Relaxed structures from a DFT study of Zn on Al's site near the interface of amorphous Al2O3 on amorphous In3GaZn2O8

They can include metastable forms and reference structures, such as a clean host or a free molecule. Learned potentials proposed many of the starting structures, and made any amorphous part.

A periodic cell (Al51Ga10In30O158Zn21, net moment 1 μB), relaxed in HSE06:
270
Lattice="11 0 0 0 11 0 0 0 26.1985" pbc="T T T"
O 7.554 9.462 0.25
O 0.296 10.057 0.23
In 8.15 3.563 0.254
In 2.646 3.758 0.685
O 5.523 7.313 0.674
Zn 6.885 0.186 0.762
Zn 3.537 0.322 0.751
O 6.013 3.126 1.035
Ga 5.775 5.468 1.076
In 3.435 7.494 1.105
In 9.399 9.079 1.079
O 9.383 4.921 1.237
O 1.293 7.777 1.18
O 3.942 5.239 1.449
In 0.234 5.982 1.528
Zn 0.161 2.403 1.688
O 9.242 2.621 1.773
O 3.262 9.687 1.772
O 3.317 2.013 1.923
Zn 1.318 9.724 1.971
O 5.89 0.124 2.434
O 1.126 3.954 2.393
O 9.523 7.427 2.381
O 8.908 10.57 2.546
O 0.885 0.775 2.663
In 5.403 2.136 2.721
O 6.595 5.708 2.768
Zn 8.521 5.71 2.833
O 3.923 7.275 3.163
Zn 4.137 5.158 3.44
Ga 2.394 1.544 3.517
Ga 10.339 0.052 3.593
In 4.282 9.447 3.584
Zn 8.897 2.76 3.667
O 0.617 6.492 3.674
O 0.247 9.41 3.675
O 7.196 1.968 3.936
O 4.794 3.492 4.138
O 9.489 4.519 4.139
Ga 10.233 7.722 4.129
In 7.276 10.718 4.148
O 6.155 8.95 4.222
O 3.564 0.342 4.312
Zn 2.367 7.094 4.347
In 0.699 4.419 4.399
O 10.057 1.501 4.637
In 6.453 6.923 4.609
O 1.821 2.565 4.947
O 2.724 5.262 4.886
O 8.564 7.179 4.988
O 2.966 8.706 5.259
Zn 1.204 9.467 5.424
In 6.318 2.9 5.603
O 8.877 10.193 5.557
O 6.89 5.011 5.695
O 10.855 8.085 5.926
O 6.395 0.518 6.005
Zn 4.367 0.528 6.057
In 8.992 4.95 6.152
In 3.104 3.907 6.317
O 5.185 6.943 6.283
O 0.174 4.848 6.373
In 9.169 1.052 6.511
Zn 1.189 1.579 6.569
O 4.537 2.42 6.62
O 8.116 2.95 6.765
In 8.907 8.416 6.835
O 1.147 10.653 6.897
Zn 0.397 6.583 7.113
In 3.917 8.266 7.139
Zn 5.873 5.472 7.325
O 10.607 2.082 7.484
O 4.348 10.298 7.607
O 9.352 6.413 7.664
O 2.147 2.793 7.814
O 1.81 7.768 7.888
O 7.205 8.746 7.961
In 6.466 10.759 8.013
O 4.176 4.72 8.1
Ga 0.942 9.466 8.254
O 8.388 0.556 8.418
In 4.035 2.51 8.724
O 10.193 9.124 8.797
O 5.979 1.709 8.947
In 7.788 2.777 8.872
O 6.83 4.817 8.928
In 0.366 3.003 9.137
O 4.409 8.021 9.223
Zn 8.638 5.59 9.283
O 9.436 3.837 9.738
Zn 2.254 7.513 9.84
In 6.571 8.139 9.865
O 1.849 9.631 9.857
In 3.992 10.077 9.869
O 3.321 1.027 9.99
In 4.794 5.219 10.062
In 9.268 0.101 10.228
O 6.108 10.166 10.171
O 10.913 1.275 10.316
O 1.779 3.788 10.42
O 8.49 7.199 10.421
Ga 10.135 8.062 10.357
O 0.502 6.915 10.649
Zn 1.569 0.437 10.676
O 4.592 3.266 10.72
Zn 5.952 1.641 10.945
O 7.972 1.69 10.906
O 3.189 6.328 11.058
O 5.994 6.512 11.138
O 9.82 9.52 11.532
Ga 2.96 2.844 11.588
In 9.187 2.984 11.932
In 1.38 5.346 11.881
O 3.726 9.534 12.017
Zn 7.832 6.429 12.176
O 2.101 1.37 12.311
In 4.475 7.48 12.3
O 10.817 4.005 12.477
O 7.939 4.569 12.649
O 5.342 1.222 12.701
O 6.215 8.547 12.73
Zn 5.499 10.333 12.825
O 2.891 4.166 12.856
O 10.02 1.405 13.306
Ga 9.899 8.982 13.319
O 8.675 7.598 13.52
Ga 0.842 1.461 13.609
In 2.445 9.439 13.648
O 0.599 8.389 13.736
O 0.855 5.688 14.025
O 3.386 7.526 13.999
Ga 5.9 2.035 14.222
Al 10.946 4.226 14.208
O 5.666 3.877 14.259
Al 7.493 4.218 14.317
O 7.71 2.419 14.45
Zn 3.832 4.463 14.406
O 1.338 10.954 14.543
In 7.11 8.526 14.609
O 6.342 10.473 14.69
O 0.933 2.885 14.759
O 9.398 9.945 14.836
Al 0.716 7.109 14.96
O 9.436 4.482 15.114
In 9.146 1.092 15.221
O 7.262 5.699 15.379
O 3.058 9.389 15.705
Al 3.619 7.64 15.849
O 5.245 1.583 15.941
O 4.027 5.783 15.905
O 10.179 7.271 15.871
O 5.602 7.687 15.94
Al 8.943 5.991 15.986
O 1.901 6.904 16.21
Al 1.818 10.533 16.249
Al 6.141 0.076 16.31
O 3.001 3.546 16.28
Al 9.743 8.977 16.321
Al 5.738 5.866 16.404
Al 1.217 2.657 16.537
O 8.055 8.475 16.627
O 10.375 2.078 16.691
Al 2.348 5.213 16.685
O 7.824 0.419 16.788
O 2.06 1.149 16.85
O 0.279 9.734 16.912
Al 4.522 2.881 16.959
O 0.626 4.356 16.992
O 5.709 4.196 17.225
Al 9.76 3.623 17.344
O 5.481 9.855 17.391
Al 6.507 8.28 17.492
O 8.868 5.204 17.57
O 8.023 2.922 17.795
O 3.828 7.766 17.849
O 6.581 6.425 17.964
Al 7.235 4.481 18.114
O 2.572 10.272 18.192
Al 7.894 1.272 18.331
Al 4.062 9.417 18.327
O 2.515 5.333 18.43
O 4.174 2.053 18.451
Al 2.513 1.149 18.689
O 1.401 2.609 18.717
Al 0.815 9.646 18.65
Al 2.675 6.988 18.937
O 6.44 0.658 19.14
O 10.188 3.536 19.143
Al 1.08 4.407 19.074
O 1.298 8.032 19.151
O 6.766 8.562 19.242
O 10.125 9.135 19.238
O 9.308 0.926 19.336
O 0.018 5.795 19.443
O 0.774 0.251 19.504
Al 10.862 1.893 19.487
Al 7.165 6.832 19.695
O 7.442 4.784 19.863
Al 9.394 5.085 19.901
Al 10.624 7.48 19.894
Al 5.039 1.591 19.962
O 8.883 6.854 19.982
O 4.483 9.401 20.117
Al 9.444 10.396 20.228
Al 6.332 10.033 20.266
O 3.296 0.927 20.385
O 3.409 6.811 20.526
O 1.851 4.324 20.842
O 5.899 6.431 20.896
O 5.858 2.874 20.98
O 7.932 10.254 21.023
O 0.439 1.948 21.213
O 5.518 0.405 21.348
Al 6.09 4.671 21.34
Al 4.783 7.813 21.277
Al 0.933 0.235 21.409
Al 3.743 10.524 21.441
O 2.036 9.846 21.512
O 9.738 4.694 21.581
Al 2.899 5.532 21.625
O 0.082 7.485 21.61
O 10.385 10.46 21.687
O 6.125 8.84 21.933
Al 1.331 3.151 22.06
O 4.314 4.618 22.23
Al 6.477 1.69 22.295
Al 1.641 8.189 22.368
Al 0.035 5.788 22.493
O 8.13 2.292 22.645
O 3.584 8.282 22.577
Al 7.52 9.619 22.613
O 1.833 6.362 22.754
O 7.109 4.866 22.869
O 2.703 2.459 23.022
Al 8.792 4.162 22.975
O 0.566 4.154 23.21
O 3.911 10.947 23.239
O 0.958 0.445 23.375
O 8.958 8.982 23.42
Al 10.439 10.075 23.39
O 6.939 0.083 23.515
Al 4.106 3.418 23.519
O 5.545 2.379 23.692
O 9.693 5.947 23.7
Al 2.576 0.876 23.84
O 0.696 8.844 23.854
Al 8.558 1.587 24.237
Al 6.515 5.838 24.238
O 4.927 6.424 24.177
Al 4.053 7.89 24.21
Al 9.195 7.462 24.349
Al 5.336 10.774 24.268
O 9.809 0.36 24.553
O 9.19 3.357 24.583
O 7.483 7.246 24.75
O 5.292 9.099 24.784
Zn 0.114 3.93 25.029
O 4.008 3.349 25.308
Al 0.483 0.599 25.395
O 2.742 8.045 25.358
O 2.306 0.54 25.504
O 7.433 1.72 25.64
Al 5.595 2.42 25.579
Al 0.947 8.408 25.619
O 6.696 4.902 25.726
O 5.126 0.669 25.802
O 10.194 7.77 25.769
Al 6.481 8.271 25.788
O 0.442 2.24 26.014
O 1.223 5.07 26.127

A periodic cell (Al103Ga20In60O316Zn41, charge +1), relaxed in HSE06:
540
Lattice="11 11 0 -11 11 0 0 0 26.1985" pbc="T T T"
In -3.042 3.5 0.173
O -3.391 9.555 0.214
O 0.315 10.029 0.21
O 0.321 21.049 0.21
O 7.525 9.357 0.26
In -2.675 14.493 0.377
O 5.548 7.103 0.636
In 2.67 3.745 0.713
O -5.473 7.513 0.708
Zn 6.858 11.089 0.744
Zn -7.425 11.377 0.737
In 2.647 14.802 0.656
Zn -4.069 11.267 0.799
Zn 3.509 11.282 0.758
O 5.989 13.991 0.927
Ga -5.22 5.713 1.104
In 3.483 7.429 1.114
In -7.586 7.589 1.101
In -1.586 9.04 1.064
Ga -5.222 16.242 1.1
O -1.733 16.152 1.055
O 1.286 18.719 1.126
In -1.608 20.096 1.085
O 1.322 7.73 1.174
O -4.998 14.197 1.185
O -1.655 4.649 1.447
O 3.955 16.304 1.377
In 0.119 17.005 1.394
O 3.913 5.203 1.503
In 0.283 5.944 1.609
Zn 0.119 13.392 1.606
Zn 0.208 2.366 1.72
O -1.76 13.229 1.719
O -1.686 3.201 1.781
O 3.285 9.64 1.759
O -7.77 9.74 1.767
O 3.317 13.014 1.882
Zn 1.341 9.669 1.955
Zn -9.707 9.812 1.968
O -7.706 13.029 1.957
O -1.4 7.308 2.313
O 1.119 14.96 2.26
O 1.098 3.95 2.446
O -5.107 11.112 2.444
O 5.875 11.1 2.418
O -1.529 18.499 2.413
O 8.91 10.648 2.492
O -2.096 10.392 2.619
O 0.907 11.758 2.585
O -10.146 11.775 2.715
In 5.384 13.115 2.681
O -4.414 5.78 2.786
In -5.623 13.1 2.803
O -4.431 16.658 2.798
Zn -2.499 16.714 2.751
Zn -2.497 5.777 3.014
O -7.08 7.299 3.135
O 3.951 7.269 3.178
Zn 4.148 16.182 3.397
Zn 4.18 5.161 3.488
Ga -0.642 11.062 3.506
Ga -8.625 12.54 3.548
Ga 2.39 12.532 3.474
Zn -2.084 13.693 3.545
In 4.296 9.437 3.584
In -6.721 9.471 3.573
O 0.608 17.481 3.598
Zn -2.101 2.811 3.718
O 0.649 6.491 3.716
O 0.271 9.4 3.655
Ga 10.267 10.995 3.701
O 0.257 20.401 3.655
O 7.21 12.994 3.855
O -3.797 12.944 3.961
O -1.511 15.476 4.046
Ga -0.738 7.737 4.115
In 7.268 10.727 4.107
O 4.835 14.519 4.062
Ga -0.758 18.701 4.111
O -1.489 4.547 4.211
O 6.178 8.946 4.217
In -3.704 10.699 4.182
O -6.222 14.48 4.21
O -4.875 8.968 4.269
O -7.412 11.364 4.316
O 3.59 11.358 4.274
In 0.695 15.421 4.295
Zn 2.35 18.094 4.303
Zn 2.403 7.094 4.375
In 0.722 4.418 4.468
O -0.937 1.559 4.608
In 6.477 6.909 4.606
O -0.933 12.449 4.619
In -4.568 6.961 4.66
O 2.73 16.252 4.819
O 2.737 5.265 4.92
O -2.431 7.205 4.897
O 1.81 13.575 4.881
O 1.833 2.565 4.979
O -2.419 18.156 5.007
O -8.034 8.697 5.236
O 2.976 8.728 5.252
Zn 1.202 9.475 5.42
O 8.976 10.235 5.42
Zn 1.215 20.459 5.41
O -2.149 10.172 5.622
In -4.648 13.887 5.629
In 6.32 13.924 5.55
O -4.09 5.033 5.693
O -4.088 16.001 5.703
O -0.141 8.085 5.921
O -0.13 19.075 5.902
O -4.597 11.509 6.027
Zn 4.383 11.548 6.029
O 6.433 11.539 5.962
Zn -6.614 11.52 6.072
In -1.979 15.928 6.089
In -1.993 4.919 6.22
In 3.162 3.887 6.318
O -5.859 6.913 6.291
O 5.196 6.935 6.272
In 3.07 14.932 6.297
O 0.203 15.851 6.282
O 0.186 4.846 6.437
In -1.813 12.042 6.508
In 9.183 12.07 6.49
Zn 1.177 12.593 6.516
Zn 1.217 1.572 6.602
O 4.538 13.45 6.565
O -2.895 2.95 6.744
O -6.429 13.397 6.654
O -2.856 13.942 6.77
In -2.059 19.389 6.817
In -2.08 8.422 6.852
O -9.87 10.646 6.881
O 1.152 10.665 6.887
Zn 0.416 6.598 7.117
In -7.097 8.268 7.137
In 3.936 8.271 7.124
Zn 0.411 17.561 7.09
Zn -5.134 5.455 7.325
Zn -5.104 16.469 7.326
O -0.388 2.112 7.46
O -0.383 13.102 7.461
O -6.653 10.289 7.614
O 4.374 10.311 7.57
O -1.608 17.379 7.64
O -1.662 6.428 7.661
O 2.169 2.791 7.823
O 2.153 13.783 7.778
O 1.829 7.781 7.876
O 7.235 8.757 7.907
O 1.809 18.762 7.873
O -3.81 8.72 7.955
In -4.518 10.748 8.024
In 6.476 10.766 7.985
O 4.202 4.714 8.104
O 4.166 15.711 8.094
Ga 0.955 9.478 8.248
Ga 0.946 20.46 8.245
O -2.594 11.55 8.428
O 8.403 11.552 8.381
In -6.948 13.503 8.742
In 4.039 13.511 8.692
O -0.791 9.11 8.79
O -0.806 20.115 8.773
O -4.167 4.812 8.918
O 5.981 12.708 8.916
In -3.198 13.768 8.872
In 7.787 13.778 8.861
O -4.152 15.812 8.932
O -5.005 12.698 8.967
In 0.376 3.017 9.126
In 0.379 13.98 9.133
O -6.606 8.013 9.223
O 4.436 8.034 9.199
Zn -2.367 5.597 9.294
Zn -2.334 16.574 9.259
O -1.565 3.841 9.716
O -1.548 14.821 9.739
Zn 2.263 7.513 9.829
In 6.592 8.134 9.821
O -9.151 9.63 9.846
O 1.872 9.626 9.846
Zn 2.264 18.516 9.833
In -4.434 8.125 9.861
In -7.003 10.073 9.874
In 4.016 10.078 9.858
O -7.672 12.021 10
O 3.34 12.024 9.969
In 4.814 5.212 10.064
O 6.137 10.161 10.133
In 4.785 16.216 10.059
O -4.887 10.148 10.174
In -1.726 11.1 10.244
In 9.271 11.098 10.206
O -0.085 1.273 10.283
O -0.064 12.25 10.296
Ga -0.857 19.058 10.341
O 1.784 3.79 10.418
O -2.504 7.199 10.426
Ga -0.857 8.06 10.356
O 1.799 14.78 10.399
O -2.501 18.194 10.389
O 0.512 6.912 10.639
O 0.511 17.912 10.633
Zn -9.432 11.439 10.666
Zn 1.594 11.425 10.672
O -6.402 14.265 10.733
O 4.603 14.258 10.702
Zn 5.95 12.644 10.927
O -3.018 12.683 10.918
O 7.973 12.69 10.878
O 3.202 6.333 11.046
Zn -5.036 12.643 10.96
O -5.008 6.504 11.133
O 6.006 6.528 11.12
O 3.191 17.326 11.058
O -1.168 9.515 11.534
O -1.171 20.518 11.513
Ga -8.041 13.843 11.59
Ga 2.974 13.841 11.577
In -1.819 2.982 11.922
In 1.386 5.349 11.875
In -1.81 13.993 11.925
In 1.391 16.342 11.863
O -7.271 9.527 12.021
O 3.733 9.539 12.011
Zn -3.169 6.431 12.181
Zn -3.164 17.433 12.153
In -6.526 7.473 12.306
In 4.486 7.487 12.288
O -8.906 12.369 12.306
O 2.114 12.37 12.302
O -0.186 4.004 12.46
O -0.165 15 12.452
O -3.065 4.566 12.645
O -3.065 15.57 12.628
O -4.784 8.53 12.74
O 6.219 8.553 12.73
O -5.652 12.211 12.707
O 5.355 12.223 12.691
Zn -5.492 10.322 12.828
Zn 5.502 10.336 12.834
O 2.905 15.164 12.844
O 2.887 4.168 12.856
O -0.986 1.401 13.294
Ga -1.099 8.978 13.323
O -0.971 12.408 13.302
Ga -1.093 19.979 13.305
O -2.321 7.595 13.526
O -2.319 18.597 13.5
Ga 0.835 1.457 13.603
In 2.452 9.431 13.648
Ga 0.85 12.459 13.597
O 0.601 8.39 13.748
In -8.548 9.443 13.656
O 0.607 19.391 13.733
O 0.843 5.689 14.014
O 3.398 7.52 13.993
O 0.869 16.687 14.011
O 3.39 18.525 14.01
Al -0.064 4.226 14.19
Ga -5.096 13.037 14.222
Ga 5.899 13.039 14.217
Al -0.046 15.228 14.18
Al -3.501 4.219 14.318
O -5.327 14.879 14.254
O 5.667 14.881 14.267
Al -3.496 15.221 14.302
Zn 3.842 4.471 14.396
O -3.285 13.42 14.446
O 7.709 13.418 14.45
Zn 3.833 15.472 14.402
O -9.659 10.959 14.549
O 1.355 10.96 14.539
In -3.891 8.512 14.619
In 7.117 8.517 14.602
O 0.923 2.886 14.749
O -4.659 10.458 14.695
O 6.348 10.467 14.69
O 0.939 13.89 14.745
O -1.601 9.944 14.838
O 9.408 9.941 14.825
Al 0.711 7.101 14.964
Al 0.729 18.104 14.952
O -1.569 4.483 15.101
O -1.56 15.491 15.063
In -1.854 12.09 15.216
In 9.139 12.082 15.212
O -3.737 5.699 15.389
O -3.731 16.699 15.369
O -7.949 9.386 15.72
O 3.055 9.377 15.709
Al 3.621 7.627 15.844
O 4.034 5.772 15.908
O -0.824 7.264 15.882
Al -7.381 7.638 15.859
O 5.608 7.68 15.941
O -5.751 12.579 15.939
O 5.243 12.577 15.936
O 4.029 16.779 15.918
O -0.814 18.266 15.858
Al -2.053 5.978 15.995
O -5.4 7.684 15.957
Al -2.042 16.978 15.963
O 1.903 6.882 16.207
Al 1.818 10.53 16.247
O 1.902 17.893 16.218
O 3.001 3.533 16.277
Al -1.261 8.974 16.323
Al -9.189 10.532 16.255
Al -4.86 11.069 16.31
Al 6.141 11.071 16.306
O 3 14.54 16.285
Al -1.248 19.971 16.309
Al -5.259 5.863 16.414
Al 5.75 5.859 16.399
Al 1.208 2.645 16.52
Al 1.218 13.656 16.514
O -2.948 8.479 16.639
O 8.063 8.478 16.618
O -0.633 2.067 16.683
Al 2.353 5.194 16.688
O -0.621 13.079 16.685
Al 2.359 16.208 16.701
O -3.178 11.419 16.79
O 7.822 11.414 16.789
O 0.277 9.731 16.909
O -8.95 12.146 16.865
O 2.048 12.149 16.859
O 0.278 20.73 16.925
O 0.625 4.331 17.014
Al -6.472 13.878 16.956
Al 4.525 13.874 16.958
O 0.635 15.34 17.023
O -5.278 15.19 17.225
O 5.708 15.19 17.233
Al -1.245 3.598 17.365
O 5.483 9.848 17.391
O -5.521 9.857 17.405
Al -1.234 14.606 17.374
Al -4.495 8.281 17.506
Al 6.519 8.276 17.483
O -2.118 16.187 17.545
O -2.134 5.183 17.579
O 3.823 7.751 17.844
O -2.969 13.912 17.815
O 8.017 13.909 17.815
O -7.17 7.768 17.871
O -4.419 6.42 17.98
O -4.395 17.416 17.96
Al -3.771 4.469 18.127
Al -3.747 15.479 18.109
O -8.429 10.277 18.215
O 2.571 10.265 18.188
Al -6.938 9.422 18.347
Al 4.058 9.403 18.311
Al -3.104 12.259 18.338
Al 7.897 12.255 18.336
O 2.511 5.312 18.436
O -6.818 13.05 18.449
O 4.177 13.044 18.451
O 2.524 16.325 18.451
Al 0.811 9.633 18.642
Al 2.514 12.142 18.687
Al -8.477 12.15 18.701
Al 0.816 20.641 18.665
O 1.397 2.586 18.76
O 1.41 13.599 18.767
Al 2.664 6.973 18.924
Al 2.682 17.983 18.955
Al 1.067 4.388 19.072
O 1.291 8.019 19.145
O 6.442 11.648 19.149
Al 1.08 15.396 19.073
O -0.817 3.515 19.16
O 6.784 8.555 19.233
O -0.879 9.12 19.236
O -4.555 11.645 19.159
O -0.809 14.523 19.169
O 1.306 19.027 19.168
O -0.873 20.114 19.25
O -4.24 8.558 19.263
O -1.688 11.914 19.344
O 0.008 5.78 19.437
O 9.304 11.909 19.35
O 0.02 16.783 19.448
Al -0.138 1.872 19.52
O 0.775 11.232 19.509
Al -0.132 12.877 19.506
O -10.243 11.224 19.554
Al -3.839 6.827 19.707
Al -3.815 17.83 19.687
O -3.572 4.773 19.88
Al -1.613 5.074 19.901
Al -0.378 7.464 19.893
O -3.523 15.777 19.863
Al -1.588 16.07 19.941
Al -0.364 18.468 19.902
O -2.121 6.844 19.989
Al -5.953 12.585 19.96
Al 5.039 12.583 19.962
O -2.103 17.838 20.03
O -6.512 9.413 20.143
O 4.483 9.381 20.105
Al -1.552 10.381 20.23
Al 9.451 10.378 20.235
Al -4.662 10.038 20.285
Al 6.334 10.02 20.251
O -7.678 11.929 20.394
O 3.292 11.911 20.385
O 3.388 6.794 20.517
O 3.409 17.812 20.552
O 1.807 4.314 20.861
O -5.098 6.433 20.926
O 5.895 6.42 20.86
O -5.109 13.88 20.945
O 1.829 15.338 20.893
O 7.932 10.217 21.024
O -3.06 10.262 21.041
O 5.84 13.864 21.006
O 0.437 12.917 21.238
O 0.415 1.925 21.254
Al -6.207 7.827 21.288
Al 4.77 7.785 21.257
O 5.511 11.386 21.345
Al -4.9 15.674 21.308
Al 3.752 10.506 21.424
Al 0.949 11.199 21.395
O -5.461 11.421 21.386
Al 6.094 15.668 21.361
O 2.054 9.813 21.517
Al -7.252 10.544 21.477
Al -10.093 11.217 21.466
O -1.289 4.686 21.585
Al 2.89 5.507 21.609
O 0.09 7.455 21.611
O -8.957 9.859 21.554
O -1.179 15.654 21.618
O 0.117 18.459 21.616
O -0.597 10.431 21.681
O 10.369 10.415 21.718
Al 2.911 16.533 21.652
O 6.1 8.814 21.926
O -4.869 8.855 21.96
Al 1.295 3.148 22.086
Al 1.358 14.107 22.062
O 4.322 4.597 22.181
Al -4.516 12.749 22.274
Al 6.47 12.653 22.295
O 4.318 15.622 22.269
Al 1.656 8.143 22.369
Al 1.66 19.184 22.38
Al 0.017 5.762 22.5
Al 0.083 16.775 22.503
O 3.582 8.2 22.586
O -7.41 8.295 22.584
Al -3.473 9.634 22.632
Al 7.51 9.557 22.597
O 8.116 13.253 22.649
O -2.854 13.326 22.687
O 1.822 6.304 22.768
O -3.847 15.853 22.818
O 1.844 17.336 22.8
O -3.919 4.865 22.925
Al -2.222 4.177 22.996
O 2.736 13.386 22.98
O -8.314 13.507 23.048
Al -2.19 15.119 22.975
O 0.481 4.11 23.244
O 3.916 10.865 23.24
O -7.088 11.001 23.28
O 0.637 15.052 23.317
O -2.027 8.976 23.406
Al -0.538 10.039 23.38
O 0.968 11.4 23.391
O -10.034 11.453 23.425
O -2.089 19.86 23.425
Al -0.628 20.967 23.397
O 6.927 11.011 23.507
Al 4.108 14.373 23.5
Al -6.894 14.452 23.524
O -3.979 11.143 23.556
O -1.347 5.932 23.699
O 5.544 13.341 23.699
O -5.46 13.393 23.677
O -1.212 16.884 23.747
Al 2.598 11.819 23.838
O 0.686 19.82 23.849
O 0.714 8.803 23.853
Al -8.424 11.935 23.876
O 4.926 6.295 24.154
O -6.067 6.512 24.248
Al 4.059 7.763 24.205
Al -6.911 8 24.225
Al 5.34 10.618 24.248
Al -2.511 12.473 24.229
Al 8.542 12.516 24.221
Al -4.494 16.693 24.245
Al -4.491 5.896 24.274
Al -1.805 7.464 24.339
Al -5.635 10.938 24.301
Al -1.81 18.363 24.397
O -1.193 11.326 24.542
O 9.768 11.266 24.515
O -1.9 3.348 24.606
O -1.654 14.373 24.595
O -3.523 7.318 24.746
O 5.325 8.95 24.776
O -5.68 9.231 24.77
O -3.494 18.047 24.825
Al 0.09 14.804 24.947
Zn 0.056 3.841 25.061
O 3.961 14.282 25.284
O -6.979 14.42 25.316
Al 0.447 0.574 25.353
O 2.761 7.962 25.361
Al 0.481 11.571 25.35
O 2.759 19.15 25.352
O 2.296 11.554 25.511
Al 5.502 13.265 25.544
Al 0.967 8.359 25.616
O -8.723 11.715 25.557
O 7.439 12.588 25.635
O -3.548 12.801 25.649
Al -5.301 13.643 25.6
O -4.396 15.545 25.59
Al 0.948 19.425 25.613
O -4.274 5.068 25.838
O -0.796 7.742 25.756
Al 6.499 8.12 25.808
Al -4.498 8.393 25.766
O 5.094 11.532 25.764
O -5.835 11.819 25.838
O 0.431 13.287 25.846
O -0.804 18.779 25.778
O 1.033 15.903 25.969
O 0.144 2.141 26.057
O 1.152 4.968 26.176
